DFT results

hydroxylated (101) face of α-cristobalite SiO2 with 4.9 OH nm⁻² present as single silanols, gain peak (mostly the antisymmetric N-C stretch of CH3 bonded to N; the lower in wavenumber of 2 such) in the infrared difference spectrum (after less before, reacting groups only, field normal to the surface, 20 cm-1 line width) of the step Hf-O-H* + SiH(NMe2)3 → Hf-O-SiH(NMe2)2* + HNMe2 (earlier: HfCl4 binds at O-H and loses Cl as HCl, then H2O replaces the grafted group's Cl with OH, releasing HCl (three times)), cell area 1.6 nm²
functional: r2SCAN+rVV10
remark: not checked against measurements; the product may have lower forms
per-cell gain in infrared absorption intensity, given as that of one equally tall line: 14 km/mol